adsorbate-free Si(001)-(2x1), band of the rock of AsH2 bonded to Si (one mode per cell) at the reacting site after the step AsH3(g) → AsH2* + H* (at the two atoms of one dimer (bare Si and bare Sn)), computational cell 2.4 nm² in area / rev-vdW-DF2 (remark: not checked against measurements; the product may have lower forms) / IR band intensity per simulation cell (electric field along the surface normal): 2.7 km/mol
hydroxylated (101) face of α-cristobalite SiO2 with 4.9 OH nm⁻² present as single silanols, band of the symmetric N-C stretch of CH3 bonded to N (one mode per cell) at the reacting site after the step O-H* + SiMe2(NMe2)2 → O-SiMe2(NMe2)* + HNMe2, computational cell 1.6 nm² in area / rev-vdW-DF2 (remark: not checked against measurements; the product may have lower forms) / IR band intensity per simulation cell (electric field along the surface normal): 27 km/mol
β-Si3N4(0001) with OH and NH coverages of 6.0 and 6.0 nm⁻², band of the rock of CH3 bonded to Si (mixed with the torsion of OH bonded to Si; the 3rd highest in wavenumber of 3 such; 3 modes per cell) at the reacting site after the step O-H* + SiMe3(NMe2) → O-SiMe3* + HNMe2, computational cell 1.5 nm² in area / DFT (PBEsol) (remark: not checked against measurements; the product may have lower forms; less sure, as it couples to atoms that were held) / IR band intensity per simulation cell (electric field along the surface normal): 11 km/mol
a-InGaZnO4 with 6.9 surface OH sites per nm², band of the bend of OH bonded to two Zn (mixed with the bend of OH bonded to Al and In; bend of OH bonded to Ga; the higher in wavenumber of 2 such; one mode per cell) at the reacting site before the step O-AlCl2* + H2O → O-AlCl(OH)* + HCl (earlier: AlCl3 monomer binds at O-H and loses Cl as HCl), computational cell 1.2 nm² in area / DFT (PBEsol) (remark: not checked against measurements; one small patch, and a learned potential made the glass; rough, from few k-points) / in-plane infrared intensity I_x + I_y per cell: 360 km/mol
clean (0001) surface of ruthenium, band of the skeletal bend at C bonded to O, two Ru and W (mixed with the W-C stretch of C bonded to O and W; the 2nd highest in wavenumber of 3 such; one mode per cell) at the reacting site after the step W(CO)6 → W(CO)5* + CO*, computational cell 1.0 nm² in area / r2SCAN+rVV10 (remark: not checked against measurements; the product may have lower forms) / IR band intensity per simulation cell (electric field along the surface normal): 0.0 km/mol
bare Mo(110), band of the skeletal bend at CH bonded to two C and Ru (mixed with the bend of CH bonded to two C and Ru; skeletal bend at Ru bonded to five C and four Mo; the higher in wavenumber of 2 such; 2 modes per cell) at the reacting site after the step RuCp2 → Ru(C5H5)* + C5H5*, 1.1 nm² cell / DFT (PBEsol) (remark: not checked against measurements; the product may have lower forms) / IR band intensity per simulation cell (electric field along the surface normal): 0.2 km/mol
Ir(111) covered by a quarter monolayer of fcc-hollow O in a (2×2) structure, band of the bend of CH bonded to two C and Pt (the 5th highest in wavenumber of 6 such; one mode per cell) at the reacting site after the step Pt(MeCp)Me3 → C9H15Pt* + H* (Pt(MeCp)Me3 dissociates at a C-H bond of the ring's methyl), computational cell 1.0 nm² in area / r2SCAN+rVV10 (remark: not checked against measurements; the product may have lower forms) / IR band intensity per simulation cell (electric field along the surface normal): 0.1 km/mol
hydroxylated monoclinic HfO2(-111) slab carrying 2.3 bridging and 2.3 terminal OH groups per square nanometer, band of the C-C stretch of CH3 bonded to C (mixed with the rock of CH3 bonded to C; skeletal bend at S bonded to C and two Hf; the higher in wavenumber of 2 such; one mode per cell) at the reacting site after the step OH* + EtSH → SEt* + H2O, computational cell 1.3 nm² in area / rev-vdW-DF2 (remark: not checked against measurements; the product may have lower forms) / IR band intensity per simulation cell (electric field along the surface normal): 0.4 km/mol
bare Ge(100), with buckled dimers (p(2×2)), band of the antisymmetric C-H stretch of CH3 bonded to Si (6 modes per cell) at the reacting site after the step SiMe3(NMe2) → SiMe3* + NMe2*, 1.3 nm² cell / DFT (PBEsol) (remark: not checked against measurements; the product may have lower forms) / IR band intensity per simulation cell (electric field along the surface normal): 6.3 km/mol